Calculated properties

Q: What does r²SCAN give for an In atom (bonded to 6 O; to 5 O without the defect; 3.59 Å from the defect) at an O vacancy holding one H (charge -1; as H on metal; the missing O was bonded to 3 In and 1 Zn; nearest metals In at 1.6 Å, In at 2.0 Å, Zn at 2.3 Å, In at 2.7 Å and In at 3.6 Å) in amorphous indium zinc oxide with an atomic In:Zn ratio of 1:3 (remark: such values missed their lab check, which had only other elements; a learned potential made the glass; it may ionize in a larger cell; metals trap two of the electrons, and in HSE06 such forms are almost never as stable as charge +1; the sign means little, as η is near 1)?
A: The ¹¹⁵In quadrupole coupling C_Q (eQV_zz/h) is -221 MHz and the electric-field-gradient (EFG) asymmetry η is 0.99.

Task: estimate the HSE06-D3(BJ)//r2SCAN+rVV10 with a ωB97M-V cluster correction result for the reaction N-H* + Nb(OEt)5 → N-Nb(OEt)4* + EtOH (first ligand exchange) on β-Si3N4(0001) terminated with 6.0 NH2 and 6.0 NH groups per nm² (1.50 nm² supercell) (remark: not checked against measurements).
Answer: pre-reaction adsorption energy (negative = energetically favorable) -1.42 eV, energy of the separated products relative to the separated reactants -0.24 eV, reaction energy from isolated reactants to adsorbed products (before desorption) -0.79 eV and energy change on desorption of the product molecule (adsorbed → gas) 0.56 eV

Task: estimate the binary-encounter-Bethe (BEB) theory on G0W0 levels//ωB97X-D3(BJ) result for gaseous Mn(OH) (name: hydroxomanganese) (remark: not checked against measurements).
Answer: Maxwellian electron-impact ionization rate coefficient at Te = 2 eV 4.9e-16 m³/s, Maxwellian electron-impact ionization rate coefficient at Te = 3 eV 2.7e-15 m³/s, Maxwellian electron-impact ionization rate coefficient at Te = 5 eV 1.3e-14 m³/s and Maxwellian electron-impact ionization rate coefficient at Te = 10 eV 5.1e-14 m³/s

Task: estimate the r²SCAN result for B on Al's site next to Zr on Al's site in wurtzite AlN (space group P63mc) (charge +1, C1 symmetry) (remark: the structure may be metastable in r2SCAN; the defect has a further local mode, which wasn't calculated).
Answer: average distance between the defect B atom and 3 neighboring N atoms 1.658 angstrom and total spin moment m_spin 0 μ_B

Q: What does PBE0-D3(BJ)/SMD//B3LYP-D4 give for the aqueous cleavage of the Si-C bond of Si(OH)3-C6H5 (a cluster model of a low-k film, as made or after a plasma) by F⁻ (3 added explicit waters, c(etchant) = 1 mol/L, along the associative path) (remark: this method missed its lab check)?
A: The activation free energy at 25 °C (largest rise from the reactants or any earlier minimum) is 133.4 kJ/mol and the log10 of the pseudo-first-order Eyring rate constant per bond in s⁻¹ at 25 °C and 1 mol/L etchant is -10.6.

Task: estimate the harmonic transition-state theory on rev-vdW-DF2 result for CHOH* → CH* + OH* on Al-terminated Ni2Al3(10-11) (remark: this method missed its lab check on barriers).
Answer: log10(k1/s⁻¹), forward step, T = 200 °C 11.1, log10(k1/s⁻¹), forward step, T = 300 °C 11.5, log10(k1/s⁻¹), forward step, T = 400 °C 11.8 and log10 of the reverse rate constant in s⁻¹ at 300 °C, per site at unit coverages -13.4

Q: What does r2SCAN+rVV10 on rescaled r2SCAN geometries give for oxygen trapped by the boron vacancy in TaB2 (tantalum diboride) (space group P6/mmm) (remark: not checked against measurements; the real crystal is probably full of vacancies, unlike this ideal one)?
A: The log10 of the vacancy concentration per host atom required to trap 50% of the O at 100 °C is -8.6, the log10 of the vacancy concentration per host atom required to trap 50% of the O at 400 °C is -5.1 and the log10 of the vacancy concentration per host atom required to trap 50% of the O at 800 °C is -3.5.

Task: estimate the r2SCAN+rVV10 result for initially bare Ag(100), after adsorbing 3.0 O per nm² (1.33 nm² cell).
Answer: ⟨q_Bader⟩ before modification, surface Ag sites taking up 1 added O -0.02 e, mean QTAIM (Bader) atomic charge of surface Ag in the modified surface, 1 added O attached 0.21 e, dbb(Ag–Ag), mean over intact back bonds, before modification, surface Ag bonded to 1 added O 2.870 angstrom and mean bond distance from surface Ag carrying 1 added O to its back-bonded Ag neighbours, intact bonds, after modification 2.881 angstrom